formula & space group & system & method & remark & result \\
\hline
Si3N4 & - & recoiling N atom, β-Si3N4 structure, off the threefold axes, bonded to 3 Si, 182-atom cell at 0 K, kicked about 3° off [11-20], 60° from pointing at a bonded neighbour, on a line that passes 1.4 Å from the N atom 2.5 Å ahead, one trajectory after a recoil of 24.8 eV & r2SCAN molecular dynamics & - & primary knock-on atom (PKA) kinetic energy E_k at a simulation time of 26.78 fs 4.08 eV; primary knock-on atom (PKA) kinetic energy E_k at a simulation time of 39.28 fs 1.35 eV; primary knock-on atom (PKA) kinetic energy E_k at a simulation time of 58.03 fs 1.64 eV; primary knock-on atom (PKA) kinetic energy E_k at a simulation time of 86.48 fs 0.14 eV; primary knock-on atom (PKA) kinetic energy E_k at a simulation time of 129.68 fs 0.22 eV; primary knock-on atom (PKA) kinetic energy E_k at a simulation time of 197.01 fs 0.11 eV \\
Ge & Fd-3m & recoiling Ge atom, bonded to 4 Ge, 144-atom cell at 0 K, kicked along [0.69 1 -0.38], 54° from pointing at a bonded neighbour, on a line that passes 1.3 Å from the Ge atom 4.5 Å ahead, one trajectory after a recoil of 27.1 eV & r2SCAN molecular dynamics & - & primary knock-on atom (PKA) kinetic energy E_k at a simulation time of 5.3 fs 26.21 eV; primary knock-on atom (PKA) kinetic energy E_k at a simulation time of 8.01 fs 25.33 eV; primary knock-on atom (PKA) kinetic energy E_k at a simulation time of 12.16 fs 23.94 eV; primary knock-on atom (PKA) kinetic energy E_k at a simulation time of 17.87 fs 22.57 eV; primary knock-on atom (PKA) kinetic energy E_k at a simulation time of 26.72 fs 20.69 eV; primary knock-on atom (PKA) kinetic energy E_k at a simulation time of 39.68 fs 14.50 eV \\
SiO₂ & - & O primary knock-on atom (PKA), α-quartz type, PKA coordinated by 2 Si, 180-atom supercell, 0 K, recoil direction [0.1 0.09 -0.19 1], 54° from the direction to a bonded neighbor, impact parameter 1.3 Å with the Si atom 1.0 Å ahead, PKA energy 15.7 eV, single trajectory & r2SCAN molecular dynamics & - & primary knock-on atom (PKA) kinetic energy E_k at a simulation time of 2.45 fs 13.99 eV; primary knock-on atom (PKA) kinetic energy E_k at a simulation time of 4.09 fs 12.02 eV; primary knock-on atom (PKA) kinetic energy E_k at a simulation time of 5.8 fs 10.51 eV; primary knock-on atom (PKA) kinetic energy E_k at a simulation time of 8.6 fs 9.01 eV; primary knock-on atom (PKA) kinetic energy E_k at a simulation time of 12.76 fs 6.33 eV; primary knock-on atom (PKA) kinetic energy E_k at a simulation time of 18.91 fs 3.19 eV \\
HfO₂ & - & O primary knock-on atom (PKA), monoclinic baddeleyite, a < b < c, β = 99°, PKA site CN = 4 (Hf), N = 192 atoms, T = 0 K, recoil angle ≈ 3° to [001] and 50° to a bonded neighbor's direction, O atom 2.6 Å ahead at impact parameter 0.2 Å, E_PKA = 20.6 eV, one MD run & r2SCAN molecular dynamics & may be off, as a trajectory didn't conserve energy well & primary knock-on atom (PKA) kinetic energy E_k at a simulation time of 314.03 fs 0.02 eV; primary knock-on atom (PKA) kinetic energy E_k at a simulation time of 467.78 fs 0.10 eV; primary knock-on atom (PKA) kinetic energy E_k at a simulation time of 704.02 fs 0.06 eV \\
AlN & P63mc & recoiling N atom, wurtzite structure, bonded to 4 Al, 192-atom cell at 0 K, kicked along [0.45 -1 0.55 0.56], 32° from pointing at a bonded neighbour, on a line that passes 1.0 Å from the Al atom 1.6 Å ahead, one trajectory after a recoil of 22.6 eV & r2SCAN molecular dynamics & - & primary knock-on atom (PKA) kinetic energy E_k at a simulation time of 293.5 fs 0.03 eV \\
MgO & Fm3̄m, cubic & Mg primary knock-on atom (PKA), PKA coordinated by 6 O, 184-atom supercell, 0 K, recoil direction [0.39 -0.47 -1], 32° from the direction to a bonded neighbor, impact parameter 1.1 Å with the O atom 1.8 Å ahead, single trajectory, PKA energy 61.6 eV & r2SCAN molecular dynamics & - & primary knock-on atom (PKA) kinetic energy E_k at a simulation time of 33.99 fs 1.29 eV; primary knock-on atom (PKA) kinetic energy E_k at a simulation time of 50.71 fs 0.59 eV; primary knock-on atom (PKA) kinetic energy E_k at a simulation time of 78.89 fs 0.70 eV; primary knock-on atom (PKA) kinetic energy E_k at a simulation time of 114.62 fs 0.19 eV; primary knock-on atom (PKA) kinetic energy E_k at a simulation time of 173.06 fs 0.27 eV; primary knock-on atom (PKA) kinetic energy E_k at a simulation time of 256.71 fs 0.75 eV \\
Si & Fd3̄m, cubic & Si primary knock-on atom (PKA), single 15.7 eV recoil event, 4 Si nearest neighbours, 144-atom supercell at 0 K, initial velocity ~3° from [221] and 19° from the vector to one of those neighbours, aimed to miss the Si atom 2.2 Å ahead by 0.8 Å & r2SCAN molecular dynamics & - & primary knock-on atom (PKA) kinetic energy E_k at a simulation time of 3.27 fs 14.71 eV; primary knock-on atom (PKA) kinetic energy E_k at a simulation time of 5.54 fs 12.50 eV; primary knock-on atom (PKA) kinetic energy E_k at a simulation time of 8.06 fs 8.68 eV; primary knock-on atom (PKA) kinetic energy E_k at a simulation time of 11.22 fs 4.37 eV; primary knock-on atom (PKA) kinetic energy E_k at a simulation time of 16.68 fs 2.86 eV; primary knock-on atom (PKA) kinetic energy E_k at a simulation time of 24.25 fs 2.58 eV \\
SiGe & F4̄3m, cubic & Si primary knock-on atom (PKA), primary knock-on atom with 4 bonds to Ge, initial kinetic energy 22.6 eV, directed along [1 1 0.17], 28° from head-on with a bonded neighbor, aimed 0.5 Å wide of the Si atom 3.9 Å ahead, one 144-atom simulation at 0 K & r2SCAN molecular dynamics & - & primary knock-on atom (PKA) kinetic energy E_k at a simulation time of 37.47 fs 8.39 eV; primary knock-on atom (PKA) kinetic energy E_k at a simulation time of 55.13 fs 4.35 eV; primary knock-on atom (PKA) kinetic energy E_k at a simulation time of 82.22 fs 1.45 eV; primary knock-on atom (PKA) kinetic energy E_k at a simulation time of 123.35 fs 0.34 eV; primary knock-on atom (PKA) kinetic energy E_k at a simulation time of 187 fs 0.41 eV; primary knock-on atom (PKA) kinetic energy E_k at a simulation time of 277.47 fs 0.16 eV \\
C & Fd3̄m, cubic & C primary knock-on atom (PKA), single 32.6 eV recoil event, 4 C nearest neighbours, 184-atom supercell at 0 K, initial velocity ~3° from [1̄1̄1̄] and 69° from the vector to one of those neighbours, aimed to miss the C atom 4.6 Å ahead by 0.2 Å & r2SCAN molecular dynamics & - & primary knock-on atom (PKA) kinetic energy E_k at a simulation time of 25.31 fs 1.19 eV; primary knock-on atom (PKA) kinetic energy E_k at a simulation time of 36.91 fs 0.90 eV; primary knock-on atom (PKA) kinetic energy E_k at a simulation time of 53.29 fs 1.07 eV; primary knock-on atom (PKA) kinetic energy E_k at a simulation time of 80.24 fs 0.33 eV; primary knock-on atom (PKA) kinetic energy E_k at a simulation time of 120.02 fs 0.08 eV; primary knock-on atom (PKA) kinetic energy E_k at a simulation time of 181.35 fs 0.02 eV \\
SiC & P6₃mc, hexagonal & Si primary knock-on atom (PKA), one simulation of a 20.6 eV primary knock-on atom with 4 bonds to C on one of the crystallographically distinct 4H sites, supercell of 192 atoms at 0 K, launched in the [1 -0.01 -0.99 -0.23] direction, 4° from head-on to a bonded atom, along a line missing the carbon atom 1.9 Å ahead by 0.1 Å & r2SCAN molecular dynamics & - & primary knock-on atom (PKA) kinetic energy E_k at a simulation time of 37.42 fs 0.49 eV; primary knock-on atom (PKA) kinetic energy E_k at a simulation time of 54.77 fs 1.05 eV; primary knock-on atom (PKA) kinetic energy E_k at a simulation time of 84.02 fs 0.19 eV; primary knock-on atom (PKA) kinetic energy E_k at a simulation time of 123 fs 0.23 eV; primary knock-on atom (PKA) kinetic energy E_k at a simulation time of 184.74 fs 0.06 eV; primary knock-on atom (PKA) kinetic energy E_k at a simulation time of 275.71 fs 0.04 eV \\
GaAs & F-43m & recoiling As atom, bonded to 4 Ga, 144-atom cell at 0 K, kicked along [-0.2 -1 -0.57], 29° from pointing at a bonded neighbour, on a line that passes 1.2 Å from the Ga atom 2.1 Å ahead, one trajectory after a recoil of 22.6 eV & r2SCAN molecular dynamics & - & primary knock-on atom (PKA) kinetic energy E_k at a simulation time of 5.76 fs 21.30 eV; primary knock-on atom (PKA) kinetic energy E_k at a simulation time of 8.83 fs 19.29 eV; primary knock-on atom (PKA) kinetic energy E_k at a simulation time of 12.08 fs 16.17 eV; primary knock-on atom (PKA) kinetic energy E_k at a simulation time of 17.65 fs 11.20 eV; primary knock-on atom (PKA) kinetic energy E_k at a simulation time of 26.4 fs 9.58 eV; primary knock-on atom (PKA) kinetic energy E_k at a simulation time of 40.6 fs 7.41 eV \\
Si₂N₂O & - & N primary knock-on atom (PKA), sinoite structure, c < b < a, PKA bonded to 3 Si, 200-atom supercell, 0 K, recoil along [0.34 0.45 -1], 51° from the direction to a bonded neighbor, impact parameter 1.3 Å with the Si atom 1.1 Å ahead, single trajectory, PKA energy 17.2 eV & r2SCAN molecular dynamics & - & primary knock-on atom (PKA) kinetic energy E_k at a simulation time of 2.92 fs 15.10 eV; primary knock-on atom (PKA) kinetic energy E_k at a simulation time of 3.66 fs 14.10 eV; primary knock-on atom (PKA) kinetic energy E_k at a simulation time of 5.16 fs 12.16 eV; primary knock-on atom (PKA) kinetic energy E_k at a simulation time of 7.58 fs 10.01 eV; primary knock-on atom (PKA) kinetic energy E_k at a simulation time of 12.23 fs 6.03 eV; primary knock-on atom (PKA) kinetic energy E_k at a simulation time of 18.07 fs 2.83 eV \\
Al₂O₃ & - & O primary knock-on atom (PKA), corundum lattice, primary knock-on atom with 4 bonds to Al, 190-atom simulation cell at 0 K, initial velocity along [-0.2 -0.8 1 -0.17], 61° off the direction of a bond partner, impact parameter 0.9 Å for the Al atom 3.1 Å ahead, one run at a recoil energy of 24.8 eV & r2SCAN molecular dynamics & - & primary knock-on atom (PKA) kinetic energy E_k at a simulation time of 2.62 fs 23.30 eV; primary knock-on atom (PKA) kinetic energy E_k at a simulation time of 3.97 fs 21.61 eV; primary knock-on atom (PKA) kinetic energy E_k at a simulation time of 6.12 fs 18.15 eV; primary knock-on atom (PKA) kinetic energy E_k at a simulation time of 8.5 fs 13.52 eV; primary knock-on atom (PKA) kinetic energy E_k at a simulation time of 12.48 fs 6.75 eV; primary knock-on atom (PKA) kinetic energy E_k at a simulation time of 18.43 fs 3.02 eV \\